Simulation summary

HSE06 gives a pair made of aluminum replacing zinc and a zinc-site vacancy in wurtzite ZnO in P6₃mc (charge 0, spin 1/2, about C1 symmetry, nucleus: Zn with 4 O at 1.94 to 2.00 Å, 2.0 Å from the atom with the most spin) a quadrupole coupling eQVzz/h of ⁶⁷Zn of 17.8 MHz, a field-gradient asymmetry η of 0.37, a net spin on the atom (in its Voronoi cell) of 0.005 electrons, a net s spin on the atom (in its PAW sphere) of -0.005 electrons, a net p spin on the atom (in its PAW sphere) of -0.006 electrons and a net d spin on the atom (in its PAW sphere) of 0.016 electrons.